When P63/mmc La(0001) on Fm-3m NaF(100) is calculated with r2SCAN+rVV10, the shortest film–substrate distance is 2.64 Å and the interfacial dipole shift is 2.03 eV. We ran r2SCAN+rVV10 with HSE06 band edges on the MgCl₂(0001) (P3̄m1)/In₆WO₁₂(123̄1̄) (R3̄) heterointerface, fit 2 and found that its valence band lineup (MgCl₂ measured from In₆WO₁₂) is 0.712 eV and its conduction band lineup (MgCl₂ measured from In₆WO₁₂) is 3.99 eV.